We ran DFT (r2SCAN) on the cesium rubidium magnesium fluoride CsRbMgF$_{4}$ (I4mm) and found that its conduction-band effective mass parallel to the ab plane is 0.51 m₀ and its conduction-band effective mass along c is 0.50 m₀.